Calculated properties

We ran DD-r2SCAN + one-dimensional multiphonon theory with HSE06 coupling on the point defect Fe_Zr in monoclinic zirconium dioxide (space group P2_1/c, no. 14) (total spin moment of 6 μB in the +2 charge state and 5 μB in the +1 charge state) (remark: the host also self-traps holes; from an extrapolated curve; such values missed their lab check badly, and real capture can be far faster) and found that its hole capture cross-section σp at room temperature via direct multiphonon emission, defect charge q = +1 before capture is 1.5e-17 cm². When the point defect V_O in magnesium oxide (MgO) (total spin moment of 1 μB in the +1 charge state and 0 μB in the 0 charge state) is calculated with r2SCAN + one-dimensional multiphonon theory with HSE06 coupling (remark: other routes probably dominate; such values missed their lab check badly, and real capture can be far faster), the σn(T = 300 K) for direct multiphonon capture of an electron at a defect of charge +1 is 1.7e-16 cm² and the hole capture cross-section σp at room temperature via direct multiphonon emission, defect charge q = 0 before capture is 1.3e-24 cm². We ran HISS + one-dimensional multiphonon theory with HSE06 coupling on the C_O-Si_Hf complex in monoclinic hafnia (O site in a shell of 4 Hf, mean radius 2.20 Å, charge states +1 and 0 with net moments of 1 μB and 0 μB respectively) (remark: it has rearranged away from the named sites; one charge is never the lowest (negative U); other routes probably dominate; such values missed their lab check badly, and real capture can be far faster) and found that its σn(T = 300 K) for direct multiphonon capture of an electron at a defect of charge +1 is 3.6e-18 cm². We ran HSE06 + one-dimensional multiphonon theory on Si on Al's site next to interstitial H in α-Al2O3 (space group R-3c) (net spin 0 μB at charge +2 and 1 μB at charge +1) (remark: it has rearranged away from the named sites; one charge is never the lowest (negative U); the pair isn't bound at some charges; one vibration describes it poorly; from an extrapolated curve; other routes probably dominate; such values missed their lab check badly, and real capture can be far faster) and found that its σn(T = 300 K) for direct multiphonon capture of an electron at a defect of charge +2 is 3.9e-17 cm², its σn(T = 150 K) for direct multiphonon capture of an electron at a defect of charge +2 is 6.8e-17 cm², its σn(T = 450 K) for direct multiphonon capture of an electron at a defect of charge +2 is 4.6e-17 cm², its Cn (300 K, direct multiphonon capture, defect charge q = +2 before capture) is 7.3e-10 cm³/s and its thermal activation energy of σn near 300 K, electron capture at q = +2 is -0.01 eV.